Calculated properties

r2SCAN with spin–orbit coupling predicts that Sr3SbCl3 [Pm-3m, #221] has a coefficient α of the linear-in-k spin splitting in the conduction band of 0.00 eV Å.
r2SCAN with spin–orbit coupling gives Sr2GaNbO6 [Fm-3m] a coefficient α of the linear-in-k spin splitting in the conduction band of 0.00 eV Å.
r2SCAN with spin–orbit coupling gives Ba3AsCl3 [Pm-3m] a coefficient α of the linear-in-k spin splitting in the conduction band of 0.00 eV Å.